When CV2 (No. 164) (ε_biax = +1.5% in the (0001) plane) is calculated with PBEsol, the lowest zone-centre optic mode frequency (negative when imaginary) is 218.6 cm⁻¹.